First-principles data

crystal; space group; case; functional; remark; hole mass (harmonic mean over directions) [m_e]; measured
CaSrSn2O6; P4/mmm, #123; -; DFT (LDA); doubtful; 1.000; -
trigonal elemental selenium; P3121, #152; -; PBE+D3+SOC; doubtful: it relaxed to a cell whose proportions differ from the given one's by over 8%; 0.155; hole mass = 1.4 m_e (trigonal, density-of-states)
MgInAlO4; R3m; -1% uniaxial strain along [1-100]; DFT-PBE; doubtful; 2.600; -
GaNO4; I-4, #82; -; mBJ; doubtful; 3.760; -